| crystal | space group | system | functional | remark | result |
|---|---|---|---|---|---|
| Mn2Co3Al | Cmmm | (010) surface, 5.9 Å film | r2SCAN | doubtful | work function φ 4.7 eV |
| CaBi2O4 | R-3m | - | rev-vdW-DF2 | - | atomic volume 19 Å³/atom |
| monoclinic Co₂Ni₅Pd₄ | C2/m | - | EAM (force field) | - | VRH shear modulus G 50.45 GPa; VRH Young's modulus 136.8 GPa; polycrystalline Poisson's ratio ν (Hill average) 0.356; longitudinal acoustic velocity (polycrystalline average) 4.741 km s⁻¹; shear sound speed (polycrystalline) 2.242 km s⁻¹; θD from the mean sound velocity 322.9 K |
| Ca4Al6O13 | I-43m | Ti substituting for Al, 1 in 12 | r2SCAN | - | theoretical maximum gap around the Fermi energy 4.445 eV; theoretical energy gap between occupied and unoccupied states 0.000 eV |
| τ-MnAl | P4/mmm | Cd substituting for Al, 1 in 16 | PBEsol | doubtful: it relaxed to a cell whose proportions differ from the given one's by over 8% | substitution energy E_sub 1.7 eV |
| AsSnTe₃ | - | P at the As position (P_As) in a sheet, substitution level 1/7 | HSE06 | doubtful: the cells may differ in a second way, such as a distortion that only some of them made, so their differences needn't come from the stated change | substitution energy E_sub 0.2 eV |
| (112̄0) rhombohedral HfSb₂Sr surface | R3̄m | 8.4 Å slab | r2SCAN | - | ionisation energy 3.9 eV |
| Zr2FeIn | P4/mmm | - | rMS-RPBEl | doubtful | average band velocity magnitude at EF 3.534 10⁵ m/s |
| LaPdGeP | P4/nmm | (100) surface, 8.3 Å film | vdW-DF-cx | - | work function φ 3.6 eV |
| tetragonal CuIr₂Zn₅ | I4/mmm | - | PBEsol | doubtful | electronic density of states near the Fermi level (within about 0.4 eV) 0.344 states/eV per atom |
| (010) orthorhombic SeTe surface | P2₁2₁2₁ | 9.9 Å slab | HSE06 | doubtful | work function φ 5.1 eV |
| WFe2Ni | I-4m2 | (100) surface, 3.6 Å film | optB86b-vdW | - | electronic density of states near the Fermi level (within about 0.2 eV) 1.460 states/eV per atom; spin polarization ratio near the Fermi energy -41.31 %; maximum site-projected spin moment 2.666 μB |